harmonic transition-state theory on RPBE//rev-vdW-DF2 gives the dissociation of adsorbed CCCHCHCHCC into adsorbed CCCHCCHCC and H on Ru(10-15) a log10 k_fwd (s⁻¹) at 200 °C of -2.3, a log10 k_fwd (s⁻¹) at 300 °C of 0.4, a log10 k_fwd (s⁻¹) at 400 °C of 2.3 and a log10(k_rev/s⁻¹) at 300 °C, per site at unit coverages of 1.4.
harmonic transition-state theory on r2SCAN+rVV10//rev-vdW-DF2 gives the reaction Mo(CH2CHCH2)Cp(CO)2* + O* → Mo(cyclo[CCHCHCHCH])(CH2CHCH2)(CO)2* + OH* on Mo(110) (remark: the same calculation in rev-vdW-DF2 missed its lab check on barriers) a log10 of the forward rate constant in s⁻¹ at 200 °C, per site at unit coverages of -4.9, a log10 of the forward rate constant in s⁻¹ at 300 °C, per site at unit coverages of -1.9, a log10 of the forward rate constant in s⁻¹ at 400 °C, per site at unit coverages of 0.3 and a log10(k_rev/s⁻¹) at 300 °C, per site at unit coverages of 0.8.
harmonic transition-state theory on RPBE//rev-vdW-DF2 predicts that the reaction WO2Cl2* + Si* → WO2Cl* + SiCl* on the W(110) surface (remark: a pose with a barely broken bond is lower) has a log10 of the forward rate constant in s⁻¹ at 200 °C, per site at unit coverages of 10.1, a log10 of the forward rate constant in s⁻¹ at 300 °C, per site at unit coverages of 10.6 and a log10 of the forward rate constant in s⁻¹ at 400 °C, per site at unit coverages of 10.9.
harmonic transition-state theory on rev-vdW-DF2 predicts that the dissociation of adsorbed CF3C(O)CC(O)O into adsorbed CF3C(O)CCO and O on Cu(111) (remark: this method missed its lab check on barriers) has a log10 k_fwd (s⁻¹) at 200 °C of 7.5, a log10 k_fwd (s⁻¹) at 300 °C of 8.5, a log10 k_fwd (s⁻¹) at 400 °C of 9.2 and a log10(k_rev/s⁻¹) at 300 °C, per site at unit coverages of 9.4.
harmonic transition-state theory on RPBE//rev-vdW-DF2 gives dissociation of adsorbed SiHI into SiI* and H* on Si-terminated TaSi2(10-12) a log10 k_fwd (s⁻¹) at 200 °C of 13.0, a log10 k_fwd (s⁻¹) at 300 °C of 13.1, a log10 k_fwd (s⁻¹) at 400 °C of 13.1 and a log10(k_rev/s⁻¹) at 300 °C, per site at unit coverages of 10.7.
harmonic transition-state theory on r2SCAN+rVV10//rev-vdW-DF2 predicts that the elementary step CHCHCHCHCHCHCCH* → CHCHCHCHCCH* + C2H2* on θ-CuAl2(001) with Al termination (remark: the same calculation in rev-vdW-DF2 missed its lab check on barriers; the surface itself rearranges) has a log10 k_fwd (s⁻¹) at 200 °C of -3.0, a log10 k_fwd (s⁻¹) at 300 °C of 0.0, a log10 k_fwd (s⁻¹) at 400 °C of 2.1 and a log10(k_rev/s⁻¹) at 300 °C, per site at unit coverages of -3.2.
harmonic transition-state theory on optB88-vdW//rev-vdW-DF2 predicts that the surface dissociation step AlHCl* + * → AlH* + Cl* on Al/Co-terminated CoAl(110) (remark: the same calculation in rev-vdW-DF2 missed its lab check on barriers) has a log10 k_fwd (s⁻¹) at 200 °C of 2.1, a log10 k_fwd (s⁻¹) at 300 °C of 3.9, a log10 k_fwd (s⁻¹) at 400 °C of 5.1 and a log10(k_rev/s⁻¹) at 300 °C, per site at unit coverages of 9.5.
harmonic transition-state theory on RPBE//rev-vdW-DF2 predicts that the reaction Ta(N(CH3)2)2(NH3)* → Ta(N(CH3)2)(NH3)* + N(CH3)2* on N-terminated ε-TaN(10-11) (remark: close to its periodic image, so may depend on the cell's size) has a log10 k_fwd (s⁻¹) at 200 °C of 8.0, a log10 k_fwd (s⁻¹) at 300 °C of 9.0, a log10 k_fwd (s⁻¹) at 400 °C of 9.8 and a log10(k_rev/s⁻¹) at 300 °C, per site at unit coverages of 1.4.
harmonic transition-state theory on rev-vdW-DF2 predicts that the elementary step SiH2CH3* → CH3* + SiH2* on Si-terminated PtSi(011) (b < a < c setting) (remark: this method missed its lab check on barriers) has a log10 k_fwd (s⁻¹) at 200 °C of -0.1, a log10 k_fwd (s⁻¹) at 300 °C of 2.0, a log10 k_fwd (s⁻¹) at 400 °C of 3.5 and a log10(k_rev/s⁻¹) at 300 °C, per site at unit coverages of -0.4.
harmonic transition-state theory on optB88-vdW//rev-vdW-DF2 gives dissociation of adsorbed HCO into CH* and O* on Si-terminated CoSi2(111) (remark: the same calculation in rev-vdW-DF2 missed its lab check on barriers) a log10 k_fwd (s⁻¹) at 200 °C of 3.0, a log10 k_fwd (s⁻¹) at 300 °C of 4.7, a log10 k_fwd (s⁻¹) at 400 °C of 5.9 and a log10(k_rev/s⁻¹) at 300 °C, per site at unit coverages of 7.4.
harmonic transition-state theory on r2SCAN+rVV10//rev-vdW-DF2 predicts that CH3CH2CH* dissociation to CH3CH2C* and H* on the Mo/N termination of β-Mo2N(001) (remark: the same calculation in rev-vdW-DF2 missed its lab check on barriers) has a log10 k_fwd (s⁻¹) at 200 °C of 13.0, a log10 k_fwd (s⁻¹) at 300 °C of 13.1, a log10 k_fwd (s⁻¹) at 400 °C of 13.1 and a log10(k_rev/s⁻¹) at 300 °C, per site at unit coverages of 7.1.
harmonic transition-state theory on RPBE//rev-vdW-DF2 gives the reaction AlH(EtCp)* → AlH* + (EtCp)* on Al-terminated RuAl(100) (remark: DFT didn't follow the whole path) a log10 k_fwd (s⁻¹) at 200 °C of 7.2, a log10 k_fwd (s⁻¹) at 300 °C of 8.1, a log10 k_fwd (s⁻¹) at 400 °C of 8.8 and a log10(k_rev/s⁻¹) at 300 °C, per site at unit coverages of 6.9.
harmonic transition-state theory on optB88-vdW//rev-vdW-DF2 gives the reaction Ir(EtCp)(cod)* + O* → Ir(cyclo[CCH2CH2CHCHCH2CH2CH])(EtCp)* + OH* on Ir(111) (cod: 1,5-cyclooctadiene) (remark: the same calculation in rev-vdW-DF2 missed its lab check on barriers; a lower path, on which other bonds change too, may exist) a log10 of the forward rate constant in s⁻¹ at 200 °C, per site at unit coverages of 3.8, a log10 of the forward rate constant in s⁻¹ at 300 °C, per site at unit coverages of 5.4, a log10 of the forward rate constant in s⁻¹ at 400 °C, per site at unit coverages of 6.5 and a log10(k_rev/s⁻¹) at 300 °C, per site at unit coverages of -12.4.
harmonic transition-state theory on RPBE//rev-vdW-DF2 predicts that the reaction Sc(N(CH3)2)2* → Sc(N(CH3)2)* + N(CH3)2* on Al/Sc-terminated Al3Sc(111) has a log10 k_fwd (s⁻¹) at 200 °C of 3.7, a log10 k_fwd (s⁻¹) at 300 °C of 5.5, a log10 k_fwd (s⁻¹) at 400 °C of 6.8 and a log10(k_rev/s⁻¹) at 300 °C, per site at unit coverages of 11.4.
harmonic transition-state theory on r2SCAN+rVV10//rev-vdW-DF2 gives the surface reaction Ti(C6H6)(NH2)_ads → Ti(C6H6)_ads + NH2_ads at the N/Ti-terminated (100) surface of TiN (remark: the same calculation in rev-vdW-DF2 missed its lab check on barriers) a log10 k_fwd (s⁻¹) at 200 °C of -2.6, a log10 k_fwd (s⁻¹) at 300 °C of 0.1, a log10 k_fwd (s⁻¹) at 400 °C of 2.0 and a log10(k_rev/s⁻¹) at 300 °C, per site at unit coverages of 11.4.
harmonic transition-state theory on optB88-vdW//rev-vdW-DF2 predicts that the surface dissociation step CH3C(CH)OH* + * → CH3C(CH)O* + H* on Ni/Si-terminated NiSi(111) (remark: the same calculation in rev-vdW-DF2 missed its lab check on barriers) has a log10 k_fwd (s⁻¹) at 200 °C of 7.1, a log10 k_fwd (s⁻¹) at 300 °C of 8.1, a log10 k_fwd (s⁻¹) at 400 °C of 8.8 and a log10(k_rev/s⁻¹) at 300 °C, per site at unit coverages of -4.4.
harmonic transition-state theory on r2SCAN+rVV10//rev-vdW-DF2 gives the reaction acac* → CH3C(O)CHC(CH2)O* + H* on Sc/Si-terminated ScSi(010) (axes c < a < b) (acac: acetylacetonate) (remark: the same calculation in rev-vdW-DF2 missed its lab check on barriers; the program warned about an electronic state) a log10 k_fwd (s⁻¹) at 200 °C of 6.5, a log10 k_fwd (s⁻¹) at 300 °C of 7.6, a log10 k_fwd (s⁻¹) at 400 °C of 8.4 and a log10(k_rev/s⁻¹) at 300 °C, per site at unit coverages of 1.7.
harmonic transition-state theory on r2SCAN+rVV10//rev-vdW-DF2 predicts that dissociation of adsorbed AlCl3I into AlCl2I* and Cl* on Al-terminated Al3Ta(110) (remark: the same calculation in rev-vdW-DF2 missed its lab check on barriers) has a log10 k_fwd (s⁻¹) at 200 °C of 4.4, a log10 k_fwd (s⁻¹) at 300 °C of 5.9, a log10 k_fwd (s⁻¹) at 400 °C of 6.9 and a log10(k_rev/s⁻¹) at 300 °C, per site at unit coverages of -1.8.
harmonic transition-state theory on r2SCAN+rVV10//rev-vdW-DF2 gives the reaction HCOO* → HCO* + O* on Rh(211) (remark: the same calculation in rev-vdW-DF2 missed its lab check on barriers; the slab's lower magnetic state isn't used) a log10 k_fwd (s⁻¹) at 200 °C of -3.2, a log10 k_fwd (s⁻¹) at 300 °C of -0.5, a log10 k_fwd (s⁻¹) at 400 °C of 1.4 and a log10(k_rev/s⁻¹) at 300 °C, per site at unit coverages of 1.9.
harmonic transition-state theory on r2SCAN+rVV10//rev-vdW-DF2 predicts that the reaction Ru(Me-amd)* → Ru* + Me-amd* on Ru/Si-terminated CsCl-type RuSi(110) (Me-amd: N,N'-dimethylacetamidinate) (remark: the same calculation in rev-vdW-DF2 missed its lab check on barriers) has a log10 k_fwd (s⁻¹) at 200 °C of 4.2, a log10 k_fwd (s⁻¹) at 300 °C of 5.4, a log10 k_fwd (s⁻¹) at 400 °C of 6.2 and a log10(k_rev/s⁻¹) at 300 °C, per site at unit coverages of 7.8.
harmonic transition-state theory on r2SCAN+rVV10//rev-vdW-DF2 gives the reaction Co(tmeda)Cl2* → CoCl2* + tmeda* on Co(0001) (tmeda: tetramethylethylenediamine) (remark: the same calculation in rev-vdW-DF2 missed its lab check on barriers; a bond is so stretched that an adsorbate may be little more than its pieces; a lower path, on which other bonds change too, may exist; the barrier may be far too high, as the path may not begin at the reactant's lowest pose; it probably has a faster way to split; only an estimate, as no saddle converged) a log10 k_fwd (s⁻¹) at 200 °C of -8.3, a log10 k_fwd (s⁻¹) at 300 °C of -4.8 and a log10 k_fwd (s⁻¹) at 400 °C of -2.3.
harmonic transition-state theory on r2SCAN+rVV10//rev-vdW-DF2 predicts that the reaction Ti(cyclo[CCHCHCHCHCH])* → Ti* + cyclo[CCHCHCHCHCH]* on Si-terminated TiSi(210) (axes b < c < a) (remark: the same calculation in rev-vdW-DF2 missed its lab check on barriers) has a log10 k_fwd (s⁻¹) at 200 °C of -9.5, a log10 k_fwd (s⁻¹) at 300 °C of -5.4, a log10 k_fwd (s⁻¹) at 400 °C of -2.5 and a log10(k_rev/s⁻¹) at 300 °C, per site at unit coverages of 10.4.
harmonic transition-state theory on r2SCAN+rVV10//rev-vdW-DF2 gives the reaction Mo(N(CH3)2)2* + H* → Mo(N(CH3)2)* + HN(CH3)2* on Si-terminated tetragonal MoSi2(112) (remark: the same calculation in rev-vdW-DF2 missed its lab check on barriers) a log10 of the forward rate constant in s⁻¹ at 200 °C, per site at unit coverages of -6.4, a log10 of the forward rate constant in s⁻¹ at 300 °C, per site at unit coverages of -3.0, a log10 of the forward rate constant in s⁻¹ at 400 °C, per site at unit coverages of -0.6 and a log10(k_rev/s⁻¹) at 300 °C, per site at unit coverages of 3.4.
harmonic transition-state theory on optB88-vdW//rev-vdW-DF2 gives the surface dissociation step SiClI3* + * → SiI3* + Cl* on Co/Si-terminated CoSi(100) (remark: the same calculation in rev-vdW-DF2 missed its lab check on barriers; an adsorbate has partly split) a log10 k_fwd (s⁻¹) at 200 °C of 1.2, a log10 k_fwd (s⁻¹) at 300 °C of 3.2 and a log10 k_fwd (s⁻¹) at 400 °C of 4.6.
harmonic transition-state theory on RPBE//rev-vdW-DF2 gives the reaction AlH(N(CH3)2)2* → AlH(N(CH3)2)* + N(CH3)2* on Al/Rh-terminated RhAl(110) a log10 k_fwd (s⁻¹) at 200 °C of 6.7, a log10 k_fwd (s⁻¹) at 300 °C of 8.0, a log10 k_fwd (s⁻¹) at 400 °C of 8.9, a log10(k_rev/s⁻¹) at 300 °C, per site at unit coverages of 9.0 and a reactive sticking coefficient at 300 °C (log10) of 0.0.
harmonic transition-state theory on RPBE//rev-vdW-DF2 gives the reaction HCl* → Cl* + H* on Al/Ni-terminated NiAl(110) precovered with 8.5 O per nm² (0.94 nm² cell) (remark: the barrier may be too high, as the path starts above the reactants' lowest state; the surface itself rearranges; the layer rearranges into a higher form than its reference, and a lower one may exist; the reactant is unbound in this method, so this means little) a log10 k_fwd (s⁻¹) at 200 °C of 4.0, a log10 k_fwd (s⁻¹) at 300 °C of 5.3 and a log10 k_fwd (s⁻¹) at 400 °C of 6.2.
harmonic transition-state theory on optB88-vdW//rev-vdW-DF2 predicts that the reaction MoH(Cp)* → Mo(Cp)* + H* on Si-terminated Mo3Si(110) (remark: the same calculation in rev-vdW-DF2 missed its lab check on barriers) has a log10 k_fwd (s⁻¹) at 200 °C of 9.6, a log10 k_fwd (s⁻¹) at 300 °C of 10.3, a log10 k_fwd (s⁻¹) at 400 °C of 10.7 and a log10(k_rev/s⁻¹) at 300 °C, per site at unit coverages of 11.5.
harmonic transition-state theory on r2SCAN+rVV10//rev-vdW-DF2 gives the reaction CH3NHCH2* → CH3NHCH* + H* on Ni-terminated δ-Ni2Si(100) (axes b < a < c) (remark: the same calculation in rev-vdW-DF2 missed its lab check on barriers) a log10 k_fwd (s⁻¹) at 200 °C of 6.6, a log10 k_fwd (s⁻¹) at 300 °C of 7.8, a log10 k_fwd (s⁻¹) at 400 °C of 8.6 and a log10(k_rev/s⁻¹) at 300 °C, per site at unit coverages of 9.1.
harmonic transition-state theory on rev-vdW-DF2 gives the reaction Ti(CH3)* + H* → Ti* + CH4* on Al-terminated Al3Ti(110) (remark: this method missed its lab check on barriers; the saddle is only one stage's, and another may be higher; DFT didn't follow the whole path) a log10 of the forward rate constant in s⁻¹ at 200 °C, per site at unit coverages of 9.1, a log10 of the forward rate constant in s⁻¹ at 300 °C, per site at unit coverages of 9.9, a log10 of the forward rate constant in s⁻¹ at 400 °C, per site at unit coverages of 10.5 and a log10(k_rev/s⁻¹) at 300 °C, per site at unit coverages of 9.0.
harmonic transition-state theory on rev-vdW-DF2 predicts that the elementary step cyclo[CH2CH2CH2CH2CH2CH]* → cyclo[CH2CH2CH2CH2CHCH]* + H* on the Ni(111) surface (remark: this method missed its lab check on barriers) has a log10 k_fwd (s⁻¹) at 200 °C of 10.2, a log10 k_fwd (s⁻¹) at 300 °C of 10.7, a log10 k_fwd (s⁻¹) at 400 °C of 11.0 and a log10(k_rev/s⁻¹) at 300 °C, per site at unit coverages of 6.6.
harmonic transition-state theory on rev-vdW-DF2 predicts that dissociation of adsorbed AlF2I into adsorbed AlF2 and an adsorbed I atom on Al-terminated γ-TiAl(110) (remark: this method missed its lab check on barriers) has a log10 k_fwd (s⁻¹) at 200 °C of 10.2, a log10 k_fwd (s⁻¹) at 300 °C of 10.7, a log10 k_fwd (s⁻¹) at 400 °C of 11.0, a log10(k_rev/s⁻¹) at 300 °C, per site at unit coverages of 12.2 and a reactive sticking coefficient at 300 °C (log10) of 0.0.
harmonic transition-state theory on rev-vdW-DF2 gives the bond scission of adsorbed CHCHCH that gives C2H2* and CH* on the Si-terminated (111) surface of NiSi2 (remark: this method missed its lab check on barriers) a log10 k_fwd (s⁻¹) at 200 °C of -12.0, a log10 k_fwd (s⁻¹) at 300 °C of -7.6, a log10 k_fwd (s⁻¹) at 400 °C of -4.5 and a log10(k_rev/s⁻¹) at 300 °C, per site at unit coverages of 2.3.